First-principles data

We ran ωB97M-V//ωB97X-D3(BJ) on gaseous W(O)H⁻ (anion of: hydridooxotungsten) and found that its GS spin multiplicity is 3.

We ran ωB97M-V//ωB97X-D3(BJ) on gaseous Ni(EtCp)2⁺ (cation of: bis(ethylcyclopentadienyl)nickel) and found that its GS spin multiplicity is 2.

We ran ωB97M-V//PBE0-D3(BJ) on gaseous Sn(OEt)2 and found that its multiplicity of the most stable spin state is 1.

We ran ωB97M-V//PBE0-D3(BJ) on gaseous PMe2 and found that its multiplicity of the most stable spin state is 2.

When gaseous AlCl(NMe2)⁻ (anion of: chloro(dimethylamido)aluminium) is calculated with ωB97M-V//ωB97X-D3(BJ), the GS spin multiplicity is 1.

When gaseous WH2Cl2⁺ (cation of: dichlorodihydridotungsten) is calculated with ωB97M-V//ωB97X-D3(BJ), the GS spin multiplicity is 2.

When gaseous Cu(NH3)⁻ (anion of: amminecopper) is calculated with ωB97M-V//ωB97X-D3(BJ) (remark: the ion is at best metastable), the GS spin multiplicity is 1.

When gaseous Mo(CO)5(PMe3) is calculated with ωB97M-V//PBE0-D3(BJ), the multiplicity of the most stable spin state is 1.

When gaseous MoO(OMe)⁻ (anion of: methoxooxomolybdenum) is calculated with ωB97M-V//ωB97X-D3(BJ), the GS spin multiplicity is 3.

When gaseous GeF2 is calculated with ωB97M-V//PBE0-D3(BJ), the multiplicity of the most stable spin state is 1.

We ran ωB97M-V//ωB97X-D3(BJ) on gaseous Re(OH)4 (name: tetrahydroxorhenium) and found that its GS spin multiplicity is 2.

When gaseous WI⁻ (anion of: tungsten monoiodide) is calculated with ωB97M-V//ωB97X-D3(BJ) (remark: a ground state's spin is unsure), the GS spin multiplicity is 5.

We ran ωB97M-V//ωB97X-D3(BJ) on gaseous FeCp(CO)2⁻ (anion of: dicarbonyl(cyclopentadienyl)iron) and found that its GS spin multiplicity is 1.

When gaseous PbI3⁺ (rearranged, cation of: lead triiodide) is calculated with ωB97M-V//ωB97X-D3(BJ), the GS spin multiplicity is 1.

When gaseous WS2⁺ (cation of: tungsten disulfide) is calculated with ωB97M-V//ωB97X-D3(BJ), the GS spin multiplicity is 2.

When gaseous In(CF3) (name: (trifluoromethyl)indium) is calculated with ωB97M-V//ωB97X-D3(BJ), the GS spin multiplicity is 1.